DFT results

Compound, Case, Functional, Remark, Result
amorphous form of InGaZnO4, "Ga atom (bonded to 4 O; 3.84 Å from the defect) at an O vacancy (charge +2; the missing O was bonded to 2 In, 1 Ga and 1 Zn; nearest metals Ga at 2.1 Å, In at 2.4 Å, Zn at 2.6 Å, In at 2.8 Å and Zn at 3.2 Å)", LAK on r²SCAN geometries, such values missed their lab check; a learned potential made the glass; includes a lasting rearrangement of the glass, quadrupole coupling C_Q of ⁷¹Ga 21.7 MHz
GeCl(OH)2-OGeH3 cluster model of GeO2 at the second transition state of Ge–O bond hydrolysis by liquid water, "3 further explicit waters, in pure water, associative path; at this point: H transfer", B3LYP-D4/C-PCM, -, Ge-O distance (bond to the leaving group) 1.785 Å; magnitude of the imaginary frequency 554 cm-1
amorphous phase of In-Ga-Zn-O with 3:1:2 cation stoichiometry, "In atom (neighbours O at 2.03, 2.24, 2.25 and 2.28 Å; H at 1.74 Å; nearest metal Zn at 2.99 Å; 1.74 Å from the defect) at interstitial H (charge -1; as H on metal; nearest metals In at 1.7 Å, Zn at 2.4 Å, Zn at 2.4 Å, Zn at 2.5 Å and In at 2.8 Å)", HSE06 ΔSCF on r²SCAN geometries, "not checked against measurements; a learned potential made the glass; usually not the lowest form at this charge; without the cell's charged background, about 0.2 eV higher per unit of positive charge", core-level In 3d binding-energy shift (relative to its element's mean in the defect-free film) 0.11 eV
NH3(ads) on clean Co(0001), associative (non-dissociative) adsorption at 1.19 nm⁻², vdW-DF2, the same calculation in r2SCAN+rVV10 missed its lab check, adsorption energy (negative if bound) -0.64 eV
the reaction acac* → CH3C(CH)O* + CH3CO* on Al-terminated RuAl(100), acac: acetylacetonate, rev-vdW-DF2, this method missed its lab check, activation barrier from the adsorbed reactant 0.46 eV
amorphous In-Ga-Zn oxide (In:Ga:Zn = 1:1:2), "Ga atom (bonded to 4 O; 3.60 Å from the defect) at interstitial H (charge +1; as a hydroxyl; nearest metals Ga at 2.3 Å, Zn at 2.4 Å, Ga at 2.7 Å, Zn at 2.9 Å and Ga at 3.6 Å)", DFT-r2SCAN, "not checked against measurements; a learned potential made the glass; without the cell's charged background, about 0.2 eV higher per unit of positive charge; with the core hole its sign may differ", initial-state Ga 1s binding-energy shift (relative to its element's mean in the defect-free film) 0.34 eV; initial-state Ga 1s binding-energy shift (relative to the same atom without the defect) 0.28 eV
free pair of neutral sodium and magnesium atoms, "lowest state found, referenced to the free atoms", scalar-relativistic r²SCAN, not checked against measurements, interaction energy (0.8 Å apart) 94.42 eV; interaction energy (0.9 Å apart) 57.58 eV; interaction energy (1 Å apart) 36.17 eV; interaction energy (1.1 Å apart) 23.62 eV; interaction energy (1.2 Å apart) 16.12 eV; interaction energy (1.3 Å apart) 11.51 eV
gas-phase reaction Ge(SH)4 → Ge(SH)3 + SH, -, a collision-limit estimate on CCSD(T)//PBE0-D3(BJ), not checked against measurements, log10 of an upper bound on the high-pressure rate constant in s⁻¹ (200 °C) -15.2; log10 of an upper bound on the high-pressure rate constant in s⁻¹ (300 °C) -9.4; log10 of an upper bound on the high-pressure rate constant in s⁻¹ (400 °C) -5.3